Crystal; Case; Theory; Remark; Result
oxygen interstitial defect in a-Ga-Zn-O, Ga/Zn = 5/1; at a site where it rests at charge 0 as a peroxide ion, with O bonded to Ga at 1.89 Å, and O bonded to Ga at 1.93 Å, Ga at 1.96 Å; HSE06 (relaxed in HSE06); "a learned potential made the glass; not checked against measurements, and a related check on crystals missed; one site in one model"; "(0/−) charge transition level below the CBM 0.75 eV; (−/2−) charge transition level below the CBM 1.90 eV; (0/2−) charge transition level above the VBM 2.02 eV; acceptor ionization energy (0/−) 2.59 eV; (−/2−) charge transition level above the VBM 1.45 eV"
a-TiO2 slab with 4.1 surface OH per nm²; "bis(ethylcyclopentadienyl)ruthenium adsorbed on a full inhibitor layer of butylphosphonic acid (bound by BuPO3H2 + OH* → PC4H10O3* + H2O; 3.4 per nm²), in-plane cell area 1.46 nm²"; transition-state theory on optB88-vdW//r2SCAN+rVV10; "not checked against measurements; one patch of a glass that a learned potential made; with estimated vibrations"; "Arrhenius E_des for intact molecular desorption at 250 °C 1.08 eV; common logarithm of k_des in s⁻¹ for the molecularly adsorbed species leaving intact at 150 °C 5.4; common logarithm of k_des in s⁻¹ for the molecularly adsorbed species leaving intact at 250 °C 7.9; common logarithm of k_des in s⁻¹ for the molecularly adsorbed species leaving intact at 350 °C 9.5"